Simulation summary

Crystal  System  Functional  Remark  Hirshfeld moment of K [μB]  Net spin moment [μB]
isolated K atom on a suspended pristine 1T-HfSe₂ monolayer  at its adsorption site  r2SCAN+rVV10  the spin state depends on the k-mesh  0.00  1
K single atom on freestanding 1H-MoS₂ (monolayer) with a 21.8° tilt grain boundary of 5-7 dislocation cores and S-S bonds  at its adsorption site  r2SCAN+rVV10  the spin state depends on the k-mesh  0.00  3